Calculated properties

[PBEsol ΔSCF on r2SCAN+rVV10 geometries] silanol-terminated SiO₂ (α-cristobalite, (101) face) with 4.9 single ≡Si–OH sites per nm², N atom (in C4H14N3Sn; bonded to 2 C and Sn; one of 2 alike) of the adsorbed product of the step O-Sn(NMe2)3* + NH3 → O-Sn(NH2)(NMe2)2* + HNMe2 (earlier: Sn(NMe2)4 binds at O-H and loses NMe2 as HNMe2), adsorbate coverage of 0.61 per nm² (remark: not checked against measurements; the product may have lower forms): core-level N 1s binding-energy shift (relative to N bonded to 2 C and Sn in gaseous Sn(NMe2)4) = 0.73 eV
[HSE06 ΔSCF on r2SCAN+rVV10 geometries] (0001) face of beta-Si₃N₄ bearing 6.0 NH₂ and 6.0 NH species per square nanometre, N atom (in CH5GaN; bonded to 2 H and Ga; accepting 2 H bonds from N, donating an H bond to N) of the adsorbed product of the step N-GaMe2* + NH3 → N-GaMe(NH2)* + CH4 (earlier: GaMe3 binds at N-H and loses Me as CH4), adsorbate coverage of 0.67 per nm² (remark: not checked against measurements; the product may have lower forms): core-level N 1s binding-energy shift (relative to N bonded to 3 H in gaseous NH3) = -4.29 eV